Simulation summary

Cl diffusing interstitially in Ti (titanium) in P6$_{3}$/mmc (rate-limiting saddle for diffusion confined to the (001) plane, Cl bonded to 6 Ti, with host Ti atoms pushed off their ideal sites) was studied in r²SCAN, where its vibrational energy ħω of Cl in the fixed host (lower of two modes across the path) equals 30 meV and its vibrational energy ħω of Cl in the fixed host (higher of two modes across the path) equals 53 meV. Interstitial Cl in PtAl2 in Fm-3m (most stable site, Cl takes a site of Pt and pushes that atom out, Cl next to 8 Al, host Pt displaced off the lattice sites) was studied in r²SCAN, where its vibrational energy ħω of Cl in the fixed host (lowest of three modes) equals 13 meV, its vibrational energy ħω of Cl in the fixed host (middle of three modes) equals 13 meV and its vibrational energy ħω of Cl in the fixed host (highest of three modes) equals 22 meV. Within r²SCAN, the V_Mo–Cl complex in Mo$_{3}$Si (trimolybdenum silicide) in Pm$\bar{3}$n (Cl with 6 Mo and 3 Si neighbors) is found to have a vibrational energy ħω of Cl in the fixed host (lowest of three modes) of 22 meV, a vibrational energy ħω of Cl in the fixed host (middle of three modes) of 36 meV and a vibrational energy ħω of Cl in the fixed host (highest of three modes) of 38 meV. Within r²SCAN, Cl trapped at a vacancy of Si in RhSi in Pnma (Cl next to 6 Rh and 2 Si) is found to have a vibrational energy ħω of Cl in the fixed host (lowest of three modes) of 25 meV, a vibrational energy ħω of Cl in the fixed host (middle of three modes) of 28 meV and a vibrational energy ħω of Cl in the fixed host (highest of three modes) of 31 meV.